Calculated properties

Within r²SCAN, Ba2NdSbO6 (R-3, #148) is found to have a static dielectric constant for point-charge screening of 22.1. Within r²SCAN, SnGe2O4 (Pbam, #55) is found to have a static dielectric constant for point-charge screening of 15.6. Within r2SCAN+rVV10, Mg3SeS2 (Immm, #71) is found to have a static dielectric constant for point-charge screening of 15.1. Within r2SCAN+rVV10, ZnAlSbTe (Pmn21, #31) is found to have a static dielectric constant for point-charge screening of 11.1. MgZnGe2AsP3 (P1, #1) was studied in r2SCAN+rVV10, where its static dielectric constant for point-charge screening equals 11.9. Li12Cu10Te11 (C2, #5) was studied in r2SCAN+rVV10, where its static dielectric constant for point-charge screening equals 14.1. ZnGa2SiAs4 (I-42m, #121) was studied in r2SCAN+rVV10, where its static dielectric constant for point-charge screening equals 13.0.